Formula & System & Theory & Remark & Segregation energy relative to the film center (negative if favorable) [eV per Gd] \\
\hline
isolated slab of 6 cation layers cleaved from bulk Fm-3m fluorite CeO$_{2}$ parallel to (111) & 1×2 cell, bare, 2 Gd on Ce sites and 1 O vacancy per 102 Å² cell, dopants in the outermost cation layer & r2SCAN on r2SCAN+rVV10 geometries & the same calculation in r2SCAN+rVV10 missed its lab check & -0.044 \\
vacuum-separated Hf$_{0.5}$Zr$_{0.5}$O$_{2}$ (001) slab containing 6 cation planes and constructed from the antipolar orthorhombic structure (space group Pbca) & indexed on a 10.0 × 5.2 × 5.1 Å cell, Hf and Zr in alternate planes, bare, 2 Gd for Hf and 1 O vacancy per 53 Å² cell, dopants in the outermost cation layer & one-shot HSE06 on r2SCAN+rVV10 orbitals and geometries & the same calculation in r2SCAN+rVV10 missed its lab check; includes a lasting rearrangement of the host; the doped film is only metastable with the dopants in the middle; includes a rearrangement of a face with the dopants in the middle & -0.586 \\
free-standing (111) slab of polar orthorhombic (Pca21) HfO$_{2}$ with 6 cation layers & polarization along c, 1 OH⁻ added on the face P points toward and 1 H⁺ on the face it points away from, 2 Gd replacing Hf with 1 O vacancy per 45 Å² cell, dopants in the first cation layer of the face P points away from & LDA on r2SCAN+rVV10 geometries & the same calculation in r2SCAN+rVV10 missed its lab check; includes a lasting rearrangement of the host; the doped film is only metastable with the dopants in the middle & -0.767 \\
isolated slab with 6 metal-atom layers built from bulk P21/c ZrO$_{2}$ in the (-111) orientation & 2 H$_{2}$O adsorbed per face, 2 Gd for Zr and 1 O vacancy per 44 Å² cell, dopants in the outermost cation layer & one-shot HSE06 on r2SCAN+rVV10 orbitals and geometries & the same calculation in r2SCAN+rVV10 missed its lab check & -0.898 \\